Relaxed structures from a DFT study of the Ga vacancy at the perfect basal screw dislocation in GaN (P63mc)

They can include metastable forms and reference structures, such as a clean host or a free molecule. Learned potentials proposed many of the starting structures, and made any amorphous part.

The defect in the dipole's cell (Ga287N288, charge +1), relaxed in r2SCAN:
575
Lattice="16.6421 -15.5336 1.5917 16.5744 15.5336 -1.592 0 0 12.7345" pbc="T T T"
N 23.273 7.435 -0.746
Ga 10.379 8.063 -0.584
Ga 21.437 8.095 -0.567
N 21.416 4.903 -0.497
N 12.219 7.437 -0.453
N 21.442 10.045 -0.514
Ga 12.219 5.49 -0.42
Ga 17.727 5.523 -0.38
N 17.741 7.467 -0.436
Ga 15.9 8.096 -0.402
N 15.912 10.043 -0.371
Ga 12.234 10.656 -0.424
Ga 17.748 10.688 -0.39
N 15.896 4.868 -0.347
N 17.752 12.636 -0.297
N 12.199 2.259 -0.216
Ga 15.867 2.92 -0.207
Ga 15.917 13.271 -0.238
Ga 17.719 0.334 -0.011
Ga 26.149 0.27 0.014
Ga 31.675 0.332 -0.026
N 15.909 -0.321 0.064
Ga 12.235 0.313 0.142
N 3.87 2.285 0.228
Ga 15.925 -2.27 0.252
Ga 21.522 -2.217 0.348
Ga 29.759 2.92 0.255
N 12.245 -2.923 0.358
N 10.43 -0.327 0.353
N 26.028 2.225 0.426
Ga 10.414 -2.27 0.509
N 10.402 -5.504 0.63
Ga 7.608 2.908 0.571
N 7.61 4.858 0.629
Ga 26.047 5.487 0.612
Ga 23.327 -4.813 0.727
N 23.339 -2.843 0.761
Ga 24.216 2.882 0.818
Ga 24.204 8.086 0.832
Ga 6.705 -4.845 0.912
N 24.213 4.842 0.866
N 27.04 -5.528 1.024
N 6.696 -2.891 0.952
Ga 9.441 5.485 0.979
N 9.433 7.437 0.989
N 20.5 7.479 1.04
Ga 20.485 5.541 1.097
Ga 13.142 8.08 1.148
Ga 18.66 8.11 1.15
Ga 20.511 10.686 1.098
Ga 4.862 -2.265 1.177
Ga 27.075 -2.291 1.241
N 9.393 2.246 1.23
N 20.457 2.302 1.21
N 13.143 4.854 1.19
N 18.654 4.883 1.21
Ga 14.975 5.504 1.237
N 14.982 7.452 1.19
N 13.153 10.027 1.171
N 18.67 10.055 1.191
Ga 14.988 10.678 1.226
N 28.901 -2.933 1.303
Ga 6.649 0.357 1.326
Ga 18.621 2.937 1.32
N 14.996 12.626 1.337
Ga 18.67 13.275 1.304
N 4.846 -0.314 1.409
Ga 20.489 0.365 1.431
N 14.957 2.268 1.401
Ga 13.124 2.908 1.366
N 27.138 -0.356 1.533
N 32.574 -0.315 1.549
Ga 1.177 0.338 1.53
N 18.685 -0.306 1.575
Ga 14.984 0.32 1.643
Ga 28.922 0.317 1.567
N 13.169 -0.327 1.746
N 15.022 -13.251 1.771
Ga 18.69 -12.6 1.78
Ga 18.709 -2.259 1.839
N 28.832 2.268 1.84
N 18.701 -10.648 1.927
Ga 15.015 -10.026 1.937
N 15.007 -2.911 1.861
N 20.558 -2.869 1.948
Ga 13.168 -2.276 1.921
Ga 9.446 0.316 1.938
Ga 4.799 2.937 1.859
N 13.177 -10.668 2.003
Ga 20.538 -10.006 2.013
N 15.008 -8.076 1.99
Ga 18.699 -7.426 2.007
N 18.709 -5.473 1.976
Ga 15.006 -4.861 1.969
N 6.594 2.25 2.04
Ga 26.992 2.892 1.996
N 20.54 -8.054 2.102
Ga 13.164 -7.452 2.054
N 13.17 -5.503 2.054
Ga 20.548 -4.83 2.053
N 9.466 -2.908 2.143
N 9.466 -8.095 2.216
Ga 9.474 -4.857 2.235
N 26.986 4.842 2.171
Ga 6.663 5.496 2.212
Ga 24.241 -7.439 2.339
N 24.255 -5.477 2.338
Ga 24.324 -2.29 2.443
N 23.271 7.447 2.442
N 7.637 -5.495 2.478
Ga 7.646 -2.254 2.533
N 24.544 -0.435 2.521
N 23.182 2.352 2.473
Ga 23.273 5.498 2.471
Ga 26.113 -4.893 2.608
N 10.385 4.847 2.606
Ga 10.378 8.06 2.598
Ga 21.436 8.104 2.62
Ga 23.056 0.491 2.735
N 21.415 4.913 2.685
N 12.218 7.438 2.731
N 17.74 7.466 2.747
N 21.442 10.051 2.67
N 26.133 -2.966 2.773
N 3.931 -2.896 2.769
N 7.696 -0.311 2.756
Ga 10.373 2.902 2.82
Ga 21.358 2.989 2.761
N 15.898 4.866 2.836
Ga 12.219 5.49 2.763
Ga 17.728 5.521 2.8
Ga 15.899 8.097 2.782
N 15.908 10.045 2.814
Ga 12.226 10.66 2.76
Ga 17.744 10.691 2.794
Ga 29.804 -2.274 2.927
N 17.714 2.28 2.935
N 17.743 12.639 2.888
Ga 15.905 13.272 2.947
N 12.199 2.257 2.968
Ga 15.877 2.918 2.972
N 2.092 -0.309 3.096
N 21.395 -0.299 3.112
Ga 3.912 0.349 3.055
N 15.923 -0.318 3.24
N 29.821 -0.326 3.152
Ga 17.74 0.333 3.156
Ga 26.147 0.289 3.153
Ga 31.638 0.328 3.155
Ga 12.238 0.313 3.327
N 17.773 -13.248 3.353
Ga 15.941 -12.609 3.376
N 17.775 -2.895 3.442
Ga 15.93 -2.269 3.431
N 3.868 2.285 3.413
Ga 29.758 2.913 3.436
N 15.939 -10.659 3.518
Ga 17.776 -10.016 3.524
N 12.247 -2.922 3.542
N 10.431 -0.326 3.538
N 21.463 -10.645 3.607
Ga 12.249 -10.038 3.616
N 17.774 -8.065 3.592
Ga 15.931 -7.439 3.58
N 15.936 -5.489 3.563
Ga 17.773 -4.848 3.553
Ga 21.495 -2.258 3.554
N 26.026 2.241 3.596
N 12.238 -8.088 3.655
Ga 21.468 -7.429 3.71
N 21.479 -5.471 3.674
Ga 12.244 -4.869 3.651
Ga 10.415 -2.271 3.693
Ga 10.399 -7.451 3.793
N 10.404 -5.501 3.815
Ga 7.608 2.909 3.755
N 7.61 4.86 3.814
Ga 26.053 5.49 3.792
N 23.303 -8.082 3.903
Ga 23.318 -4.841 3.917
N 23.311 -2.879 3.994
Ga 24.227 2.908 3.992
Ga 24.204 8.086 4.019
Ga 6.707 -4.844 4.096
N 6.697 -2.891 4.135
N 24.21 4.847 4.054
N 27.035 -5.531 4.209
Ga 9.444 5.481 4.163
N 9.436 7.433 4.174
N 20.5 7.48 4.226
Ga 20.484 5.544 4.282
Ga 13.14 8.082 4.331
Ga 18.66 8.11 4.332
Ga 20.512 10.686 4.283
Ga 4.863 -2.265 4.36
Ga 27.047 -2.292 4.417
N 9.392 2.247 4.414
N 20.454 2.302 4.392
N 13.144 4.854 4.374
N 18.654 4.885 4.393
Ga 14.975 5.504 4.419
N 14.98 7.453 4.373
N 13.147 10.032 4.356
N 18.671 10.054 4.372
Ga 14.983 10.68 4.41
N 28.879 -2.927 4.491
Ga 6.65 0.357 4.509
Ga 13.127 2.907 4.548
Ga 18.616 2.94 4.504
N 14.979 12.63 4.524
Ga 18.671 13.275 4.484
N 4.848 -0.315 4.592
N 14.962 2.267 4.58
N 27.076 -0.348 4.73
N 32.543 -0.313 4.734
Ga 1.157 0.336 4.714
Ga 20.439 0.367 4.663
N 18.653 -0.31 4.773
Ga 14.997 0.319 4.824
Ga 28.881 0.312 4.758
N 13.177 -0.326 4.929
N 15.018 -13.256 4.955
Ga 18.687 -12.602 4.967
N 15.012 -2.909 5.044
Ga 18.687 -2.261 5.026
N 28.825 2.264 5.022
Ga 4.8 2.937 5.043
N 18.698 -10.65 5.113
Ga 15.015 -10.028 5.122
N 20.528 -2.888 5.144
Ga 13.171 -2.276 5.104
Ga 9.446 0.316 5.121
N 13.177 -10.673 5.189
Ga 20.534 -10.012 5.197
N 15.009 -8.078 5.174
Ga 13.166 -7.451 5.239
Ga 18.693 -7.431 5.191
N 13.172 -5.502 5.239
N 18.696 -5.478 5.161
Ga 15.009 -4.86 5.153
Ga 20.532 -4.846 5.237
N 6.594 2.25 5.224
Ga 26.995 2.894 5.166
N 20.534 -8.061 5.285
N 9.466 -2.909 5.327
N 9.465 -8.095 5.399
Ga 9.474 -4.858 5.42
N 26.981 4.839 5.356
Ga 6.663 5.497 5.399
Ga 24.243 -7.46 5.519
N 24.255 -5.503 5.522
Ga 24.303 -2.307 5.646
N 23.178 2.304 5.65
N 23.273 7.434 5.63
N 7.636 -5.495 5.664
Ga 7.646 -2.253 5.717
Ga 23.269 5.485 5.662
Ga 26.107 -4.899 5.79
N 10.385 4.848 5.791
Ga 10.377 8.061 5.782
Ga 21.435 8.096 5.808
N 7.696 -0.311 5.939
Ga 21.355 2.985 5.945
N 21.416 4.906 5.866
Ga 12.219 5.49 5.946
N 12.216 7.439 5.913
N 17.74 7.467 5.93
N 21.443 10.045 5.855
Ga 12.223 10.665 5.945
N 26.116 -2.97 5.961
N 3.931 -2.897 5.952
Ga 10.374 2.902 6.004
N 15.897 4.867 6.019
Ga 17.728 5.522 5.984
Ga 15.9 8.097 5.964
N 15.911 10.044 5.992
Ga 17.748 10.688 5.977
Ga 29.783 -2.272 6.115
Ga 23.044 0.473 6.124
N 12.201 2.258 6.15
N 17.71 2.281 6.12
N 17.748 12.636 6.068
Ga 15.914 13.271 6.123
N 24.497 -0.526 6.2
Ga 3.913 0.349 6.234
Ga 15.874 2.919 6.155
N 2.094 -0.31 6.27
N 21.363 -0.313 6.295
Ga 31.606 0.324 6.347
N 15.924 -0.317 6.433
N 29.765 -0.323 6.357
Ga 17.741 0.336 6.359
Ga 26.145 0.288 6.389
N 17.765 -13.25 6.538
Ga 12.238 0.313 6.507
Ga 15.932 -12.615 6.562
N 17.771 -2.892 6.636
Ga 15.926 -2.267 6.619
N 3.868 2.286 6.596
Ga 29.742 2.904 6.627
N 15.937 -10.664 6.704
Ga 17.773 -10.017 6.71
N 15.936 -5.489 6.75
Ga 17.771 -4.846 6.742
N 12.246 -2.923 6.724
Ga 21.454 -2.259 6.737
N 10.431 -0.326 6.719
N 21.463 -10.643 6.792
Ga 12.248 -10.042 6.8
N 12.236 -8.092 6.839
N 17.773 -8.065 6.779
Ga 15.929 -7.44 6.766
Ga 12.243 -4.87 6.835
N 26.047 2.234 6.774
Ga 21.454 -7.441 6.896
N 21.45 -5.484 6.864
Ga 10.415 -2.27 6.876
Ga 7.609 2.909 6.939
Ga 10.396 -7.458 6.98
N 10.403 -5.507 7
N 7.61 4.862 6.999
Ga 26.05 5.466 6.983
N 23.3 -8.076 7.093
Ga 23.29 -4.912 7.084
Ga 24.252 2.847 7.145
N 23.254 -2.955 7.151
Ga 24.203 8.087 7.202
Ga 6.705 -4.844 7.28
N 6.696 -2.891 7.319
N 24.195 4.786 7.25
Ga 9.443 5.484 7.347
N 27.03 -5.522 7.397
N 9.433 7.439 7.357
N 20.501 7.463 7.412
Ga 4.863 -2.264 7.543
Ga 20.488 5.52 7.475
Ga 13.142 8.081 7.511
Ga 18.662 8.103 7.516
N 13.155 10.029 7.53
Ga 20.512 10.686 7.465
Ga 27.024 -2.273 7.606
N 9.393 2.247 7.598
N 20.445 2.315 7.568
N 13.143 4.856 7.557
N 18.65 4.887 7.578
Ga 14.975 5.505 7.602
N 14.981 7.453 7.555
N 18.673 10.05 7.555
Ga 14.992 10.677 7.591
N 28.855 -2.916 7.684
Ga 6.649 0.358 7.691
Ga 13.125 2.909 7.731
Ga 18.611 2.944 7.688
N 15 12.624 7.7
Ga 18.672 13.275 7.667
N 4.848 -0.314 7.773
N 14.959 2.269 7.763
N 32.562 -0.314 7.896
Ga 1.168 0.338 7.887
Ga 20.487 0.392 7.862
N 18.685 -0.297 7.977
N 26.974 -0.34 8.036
Ga 14.984 0.321 8.006
Ga 28.836 0.309 7.995
N 15.004 -13.259 8.142
Ga 18.687 -12.602 8.148
N 13.169 -0.327 8.112
N 15.006 -2.911 8.228
Ga 18.681 -2.248 8.22
N 28.808 2.259 8.22
Ga 4.8 2.937 8.226
N 18.698 -10.651 8.297
Ga 15.01 -10.031 8.306
N 18.703 -5.47 8.348
Ga 15.005 -4.86 8.337
Ga 13.167 -2.276 8.288
Ga 9.446 0.317 8.304
N 13.171 -10.68 8.374
Ga 20.534 -10.012 8.384
N 15.005 -8.08 8.358
Ga 13.163 -7.453 8.423
Ga 18.695 -7.425 8.376
N 13.17 -5.504 8.423
Ga 20.536 -4.822 8.438
N 20.532 -2.846 8.354
N 6.595 2.25 8.407
Ga 26.974 2.87 8.38
N 20.532 -8.061 8.477
N 9.466 -2.908 8.51
N 26.978 4.821 8.546
N 9.458 -8.115 8.585
Ga 9.474 -4.857 8.603
Ga 6.663 5.499 8.583
Ga 24.241 -7.452 8.712
N 24.248 -5.478 8.717
Ga 24.24 -2.534 8.741
N 7.637 -5.497 8.847
Ga 23.256 5.49 8.843
N 23.267 7.436 8.805
Ga 7.645 -2.253 8.9
Ga 26.109 -4.904 8.98
N 10.385 4.85 8.974
Ga 10.379 8.066 8.966
Ga 21.433 8.1 8.987
N 21.442 10.047 9.037
N 3.932 -2.897 9.134
N 26.072 -2.922 9.147
N 7.695 -0.311 9.122
N 23.012 1.929 9.063
N 21.423 4.848 9.052
Ga 12.219 5.492 9.13
N 12.217 7.442 9.096
N 17.74 7.466 9.114
Ga 15.9 8.095 9.148
Ga 12.241 10.653 9.126
Ga 10.373 2.904 9.188
Ga 21.326 2.904 9.176
N 15.895 4.868 9.203
Ga 17.725 5.522 9.169
N 15.912 10.042 9.177
Ga 17.75 10.686 9.16
Ga 29.812 -2.272 9.29
N 12.2 2.259 9.334
N 17.705 2.286 9.306
Ga 15.869 2.921 9.339
N 17.753 12.635 9.252
Ga 15.919 13.272 9.307
Ga 3.914 0.349 9.416
N 2.095 -0.309 9.45
N 29.846 -0.327 9.503
N 21.496 -0.154 9.466
Ga 17.718 0.342 9.532
Ga 31.655 0.331 9.508
N 15.908 -0.318 9.611
N 17.767 -13.249 9.719
Ga 15.935 -12.61 9.74
Ga 12.235 0.313 9.691
N 22.875 0.517 9.65
N 17.762 -2.897 9.818
Ga 15.92 -2.268 9.803
Ga 26.105 0.288 9.811
N 3.869 2.285 9.779
Ga 29.753 2.919 9.806
N 15.938 -10.661 9.885
Ga 17.774 -10.014 9.892
Ga 15.928 -7.44 9.948
N 15.933 -5.49 9.932
Ga 17.767 -4.847 9.925
N 12.245 -2.924 9.908
Ga 21.499 -2.191 9.919
N 10.43 -0.326 9.903
N 21.465 -10.644 9.977
Ga 12.242 -10.045 9.983
N 12.232 -8.095 10.021
N 17.773 -8.062 9.962
N 21.472 -5.468 10.047
Ga 12.241 -4.871 10.018
N 25.972 2.224 9.974
Ga 21.464 -7.43 10.081
Ga 10.414 -2.27 10.06
Ga 7.609 2.91 10.122
Ga 10.393 -7.46 10.163
N 10.402 -5.508 10.181
N 7.611 4.861 10.181
Ga 26.04 5.474 10.157
N 23.302 -8.075 10.278
Ga 23.299 -4.859 10.301
N 23.291 -2.854 10.334
Ga 24.146 2.874 10.371
N 24.197 4.82 10.39
Ga 24.202 8.083 10.384
Ga 6.705 -4.844 10.463
N 6.696 -2.891 10.502
Ga 9.443 5.487 10.53
N 9.436 7.441 10.539
N 27.039 -5.515 10.571
Ga 20.489 5.52 10.649
N 20.502 7.463 10.588
Ga 20.512 10.686 10.65
Ga 4.863 -2.265 10.727
N 13.143 4.855 10.74
N 14.983 7.451 10.74
Ga 13.143 8.078 10.699
Ga 18.663 8.103 10.7
N 13.158 10.024 10.719
N 18.673 10.049 10.74
Ga 27.098 -2.275 10.816
N 9.393 2.247 10.781
N 20.41 2.3 10.803
N 18.648 4.888 10.761
Ga 14.975 5.504 10.787
Ga 14.993 10.676 10.776
N 28.906 -2.94 10.852
Ga 6.649 0.357 10.875
N 14.958 2.269 10.949
Ga 13.124 2.908 10.916
Ga 18.594 2.947 10.886
N 15.007 12.623 10.885
Ga 18.673 13.275 10.852
N 4.847 -0.314 10.957
Ga 20.402 0.372 11.047
N 18.63 -0.318 11.141
N 32.572 -0.312 11.082
Ga 1.177 0.339 11.072
Ga 28.991 0.332 11.139
N 27.253 -0.365 11.154
Ga 14.984 0.321 11.192
N 15.014 -13.253 11.322
Ga 18.689 -12.6 11.33
N 13.168 -0.327 11.296
N 15.006 -2.911 11.413
Ga 18.686 -2.266 11.398
N 28.825 2.278 11.393
Ga 4.8 2.938 11.409
N 18.7 -10.648 11.479
Ga 15.014 -10.026 11.488
N 15.006 -8.077 11.541
N 18.705 -5.469 11.529
Ga 15.005 -4.861 11.521
N 20.543 -2.854 11.504
Ga 13.166 -2.276 11.472
Ga 9.445 0.317 11.489
N 13.175 -10.67 11.554
Ga 20.536 -10.006 11.567
Ga 13.162 -7.454 11.605
Ga 18.697 -7.424 11.56
N 13.169 -5.505 11.605
Ga 20.54 -4.819 11.613
N 6.594 2.25 11.59
Ga 26.974 2.887 11.567
N 20.537 -8.054 11.659
N 9.465 -2.909 11.694
N 24.707 -0.395 11.679
Ga 23.096 0.493 11.699
N 26.976 4.835 11.721
N 9.46 -8.106 11.767
Ga 9.473 -4.858 11.785
Ga 6.664 5.5 11.765
Ga 24.244 -7.442 11.895
N 24.26 -5.477 11.891
N 7.635 -5.498 12.029
Ga 24.362 -2.247 11.958
N 23.204 2.367 12.032
Ga 23.272 5.48 12.024
Ga 7.645 -2.253 12.084
Ga 26.117 -4.886 12.164
N 10.385 4.849 12.157
N 26.145 -2.96 12.327
N 3.933 -2.897 12.319
N 7.694 -0.311 12.306
Ga 21.379 2.97 12.324
Ga 10.372 2.904 12.371
Ga 29.82 -2.272 12.478
N 17.697 2.279 12.497
N 2.096 -0.309 12.639
N 21.495 -0.266 12.598
Ga 3.915 0.349 12.602
N 29.874 -0.328 12.709
N 17.772 -13.247 12.902
Ga 15.94 -12.607 12.924
N 17.77 -2.897 13.003
N 15.94 -10.658 13.068
Ga 17.776 -10.013 13.075
N 17.774 -8.062 13.144
Ga 15.93 -7.439 13.131
N 15.935 -5.489 13.115
Ga 17.771 -4.848 13.11
N 21.466 -10.643 13.158
Ga 12.243 -10.042 13.165
N 12.234 -8.091 13.205
N 21.488 -5.458 13.221
Ga 12.242 -4.87 13.201
Ga 10.395 -7.455 13.344
Ga 21.473 -7.418 13.261
N 23.305 -8.076 13.458
